First-principles data

According to DFT (LDA), FeB-type HfSi has a formation energy of -0.90 eV per atom. As measured, HfSi (Pnma) has a formation enthalpy of -142 kJ/mol (298 K).
According to PET-OMat-S (machine-learned potential), TaZr2C3 in P-3m1 has a volume of 12.4 Å³ per atom.
At the DFT (r2SCAN) level, Hf3S2Se2Te2 in P3m1 (-2.25% (0001) biaxial strain) shows a density of states within about 0.2 eV of the Fermi level of 0.205 states/eV per atom.
According to hybrid DFT (HSE06), Mg3HgS4 in P-43m (at 4 GPa) has a theoretical band gap of 3.20 eV.
At the DFT (r2SCAN) level, Cu2Nb3 in I4/mmm shows a volume of 15.6 Å³ per atom.
According to B1WC, ordered MgS0.2Se0.8 in Immm has a theoretical smallest direct gap of 2.802 eV.
According to PET-OMAD-S (machine-learned potential), Ga3InSb3As in Cm has a formation energy of -0.12 eV per atom.
At the HSE06+BSE level, RbO2Cl in Cmcm shows a binding energy of the lowest direct exciton of 3.417 eV and an energy of the lowest bright exciton of 3.613 eV.
At the vdW-DF3-opt2 level, ordered Hf0.5Zr0.5S2 in P2/m shows a theoretical band gap of 0.96 eV.
According to N12-SX, AuFeF6 in R-3 has a net magnetic moment of 0.38 μB per atom.
At the SevenNet-l3i5 (machine-learned potential) level, ZnCd3Mg2O6 in C2 shows a volume of 17.7 Å³ per atom.
According to DFT (r2SCAN), Co2ZrBSi in I4mm has a resistivity from phonons at 300 K (in the basal plane) of 26.79 μΩ cm, a resistivity from phonons at 300 K (along c) of 10.99 μΩ cm, an electron-phonon coupling constant λ of 0.304 and an electrons' mean free path at 300 K of 7.606 nm.